Q: What does EAM (force field) give for L12-ordered AgCu₃?
A: The polycrystalline longitudinal sound velocity is 3.827 km/s, the transverse wave speed c_T in a polycrystalline solid is 1.481 km/s and the Debye temperature derived from elastic moduli is 209.7 K.

Q: What does HSE give for Pt6MgAl (space group Fm-3m)?
A: The polycrystalline longitudinal sound velocity is 4.553 km/s, the transverse wave speed c_T in a polycrystalline solid is 2.351 km/s and the Debye temperature derived from elastic moduli is 319.2 K.

Q: What does GGA-PBEsol give for HfZr2Ti3Al6 (space group C2/m)?
A: The polycrystalline longitudinal sound velocity is 6.129 km/s, the transverse wave speed c_T in a polycrystalline solid is 3.462 km/s and the Debye temperature derived from elastic moduli is 443.9 K.

Task: estimate the optPBE-vdW result for Ni₆SnSb (space group P-6m2).
Answer: polycrystalline longitudinal sound velocity 5.007 km/s, transverse wave speed c_T in a polycrystalline solid 2.489 km/s and Debye temperature derived from elastic moduli 352.1 K